mBEEF gives the (1 1 0) surface plane of tetragonal VTiC in I4_1md (6.4 Å thick film) a density of states within about 0.2 eV of the Fermi level of 0.817 states/eV per atom.

DFT-LDA predicts that a (11-20) thin film of RuB (film thickness ~7 Å) has a density of states within about 0.2 eV of the Fermi level of 0.580 states/eV per atom.

DFT (PBEsol) gives the (1 0 0) surface plane of tetragonal Ag3Te in I4/mmm (4.3 Å thick film) a density of states within about 0.2 eV of the Fermi level of 0.119 states/eV per atom.

hybrid DFT (HSE06) gives the (1 1 0) surface plane of monoclinic Ge2SbTe4 in C2/m (3.9 Å thick film) a density of states within about 0.2 eV of the Fermi level of 0.374 states/eV per atom.

hybrid DFT (HSE06) predicts that trigonal In2CaGe2 in P-3m1 has a density of states within about 0.2 eV of the Fermi level of 0.080 states/eV per atom.

r²SCAN-L predicts that orthorhombic Zn3AuCa in Cmcm has a density of states within about 0.2 eV of the Fermi level of 0.432 states/eV per atom.

HISS gives the (100) surface of HfTi2Ga2 in P4/mbm (3.6 Å film) a density of states within about 0.2 eV of the Fermi level of 0.720 states/eV per atom.

hybrid DFT (HSE06) gives the (11-20) surface plane of hexagonal WTaC2 in P-6m2 (5.9 Å thick film) a density of states within about 0.2 eV of the Fermi level of 0.456 states/eV per atom.

WC gives the (1 0 0) surface plane of tetragonal NiFeCaSi2 in I-4m2 (5.8 Å thick film) a density of states within about 0.2 eV of the Fermi level of 0.660 states/eV per atom, a spin polarisation near the Fermi level of -23.27 % and a largest spin moment on one atom of 2.023 μB.

PBEsol+SOC predicts that a (10-10) thin film of Sn3Ni2RhLa3 (thickness: approx. 13 Å, indexing: ordered cell) has a density of states within about 0.2 eV of the Fermi level of 0.578 states/eV per atom.

BEEF-vdW predicts that the (1 1 0) surface plane of tetragonal AlLa5Mg4 in P4/mmm (5.5 Å thick film) has a density of states within about 0.2 eV of the Fermi level of 1.628 states/eV per atom.

WC predicts that the (110) surface of Ir4RhAl5 in P4/mmm (8.5 Å film) has a density of states within about 0.2 eV of the Fermi level of 0.417 states/eV per atom.

DFT (PBEsol) gives the (1 1 0) surface plane of cubic ZnCoIrZr in F-43m (6.5 Å thick film) a density of states within about 0.2 eV of the Fermi level of 0.786 states/eV per atom.

DFT (PBEsol) gives the (100) surface of Pt5Zn2Al in Pbam (13.5 Å film) a density of states within about 0.2 eV of the Fermi level of 0.491 states/eV per atom.

DFT (r2SCAN) gives Heusler GaFe2Ti (remark: doubtful) a density of states within about 0.2 eV of the Fermi level of 1.140 states/eV per atom, a mean Fermi velocity of 2.040 10⁵ m/s, a spin polarisation near the Fermi level of -58.98 % and a largest spin moment on one atom of 2.570 μB.

DFT-LDA predicts that a (110) thin film of Rh4Cr (slab thickness ca. 13 Å, Miller indices {210} in the underlying cubic lattice, Ir substitution at the outermost Rh positions) has a density of states within about 0.2 eV of the Fermi level of 1.441 states/eV per atom, a largest spin moment on one atom of 0.009 μB and a spin polarisation near the Fermi level of 12.02 %.

HSE12s predicts that the (0 1 0) surface plane of orthorhombic Pt5W in Cmmm (17.6 Å thick film) has a density of states within about 0.2 eV of the Fermi level of 0.688 states/eV per atom.

PBEsol+SOC gives cubic Al2IrV in Fm-3m a density of states within about 0.2 eV of the Fermi level of 0.539 states/eV per atom, a largest spin moment on one atom of 2.123 μB and a largest orbital moment on one atom, in size of 0.040 μB.

DFT (r2SCAN) gives Rh4Zn3Sb in I4/mmm a density of states within about 0.2 eV of the Fermi level of 0.199 states/eV per atom.

DFT (PBEsol) predicts that the (1 1 0) surface plane of tetragonal InCu8 in I4/mmm (11.0 Å thick film) has a density of states within about 0.2 eV of the Fermi level of 0.329 states/eV per atom.

OFR2 predicts that the (110) surface of AuCu4 in I4/mmm (7.7 Å film) has a density of states within about 0.2 eV of the Fermi level of 0.301 states/eV per atom.

HISS gives the (0 1 0) surface plane of orthorhombic Ag6Au2Sb in Immm (13.0 Å thick film) a density of states within about 0.2 eV of the Fermi level of 0.271 states/eV per atom.

r²SCAN+rVV10 gives cubic CoMn3 in Fm-3m a density of states within about 0.2 eV of the Fermi level of 0.793 states/eV per atom, a mean Fermi velocity of 2.315 10⁵ m/s, a spin polarisation near the Fermi level of -41.25 % and a largest spin moment on one atom of 3.839 μB.

hybrid DFT (HSE06) predicts that the (1 0 0) surface plane of tetragonal CuScMg2 in I4/mmm (6.7 Å thick film) (remark: doubtful) has a density of states within about 0.2 eV of the Fermi level of 0.524 states/eV per atom.

DFT-LDA predicts that the (0 1 0) surface plane of orthorhombic AuScY2 in Imm2 (5.1 Å thick film) has a density of states within about 0.2 eV of the Fermi level of 2.084 states/eV per atom.

r²SCAN+SOC predicts that hexagonal AuPd2Sc3Mg3 in P-62m has a density of states within about 0.2 eV of the Fermi level of 0.816 states/eV per atom.

DFT (PBEsol) gives the (10-10) surface of ZrTiGe in P-62m (12.2 Å film) a density of states within about 0.2 eV of the Fermi level of 0.988 states/eV per atom.

WC predicts that a (001) thin film of In2Se (film thickness ~9 Å) has a density of states within about 0.2 eV of the Fermi level of 0.367 states/eV per atom.

DFT (PBEsol) gives the (1 0 0) surface plane of orthorhombic NiCoSi4 in Pmmn (5.6 Å thick film) (remark: doubtful) a density of states within about 0.2 eV of the Fermi level of 0.493 states/eV per atom.

hybrid DFT (HSE06) predicts that a (11-20) thin film of GdB2 (approx. thickness 8 Å, Y instead of the outermost Gd) has a density of states within about 0.2 eV of the Fermi level of 0.250 states/eV per atom, a spin polarisation near the Fermi level of -25.42 % and a largest spin moment on one atom of 7.115 μB.

DFT (PBEsol) predicts that the (1 0 0) surface plane of tetragonal NiMgP in P4/nmm (7.5 Å thick film) has a density of states within about 0.2 eV of the Fermi level of 0.580 states/eV per atom.

r²SCAN+rVV10 gives the (1 0 1) surface plane of tetragonal NiRu4Y5 in P4/mmm (6.6 Å thick film) a density of states within about 0.2 eV of the Fermi level of 0.865 states/eV per atom.